otherwise chlorine-terminated Si(001)-2×1 surface, reaction Si3H8(g) → SiH(SiH3)2* + H* (dissociative adsorption) at the two atoms of one dimer (bare Si and bare Si), 2.36 nm² surface cell; transition-state theory on HSE06-D3(BJ)//r²SCAN+rVV10 (remark: r2SCAN+rVV10 missed its lab check on barriers); log10 of the rate constant of crossing the barrier in s⁻¹ (from the adsorbed state, 1000 °C): 11.9
amorphous SiO₂ surface with 4.1 OH nm⁻², etch step (*O)3Si(OH) + H2O(g) + H2O(g) → (*O)2Si(OH)2 + *OH + H2O(g) (H2O breaking the Si-O back bond, with a second H2O as the proton's relay), site with one Si atom initially bonded to four O atoms (1.59, 1.61, 1.64, 1.65 Å), 1.45 nm² surface cell; transition-state theory on r²SCAN+rVV10 (remark: this method missed its lab check on barriers; a higher saddle may lie on the way; one patch of a glass that a learned potential made; one site of one small amorphous model; the surface is metastable, as it has a lower form); log10 of the rate constant of crossing the barrier in s⁻¹ (from the adsorbed state, 25 °C): -9.2; log10 of the rate constant of crossing the barrier in s⁻¹ (from the adsorbed state, 250 °C): -0.5; log10 of the rate constant of crossing the barrier in s⁻¹ (from the adsorbed state, 600 °C): 4.1